First-principles data

an optimally tuned hybrid (PBE-based) run on trigonal BaBi2O6 in P-31m finished: SR exact-exchange weight from optimal tuning = 19.9 %, Wannier function spread (tuning orbital) = 3.03 Å²
an optimally tuned hybrid (PBE-based) run on monoclinic LaSnF7 in P2_1/c finished: SR exact-exchange weight from optimal tuning = 42.2 %, Wannier function spread (tuning orbital) = 0.91 Å²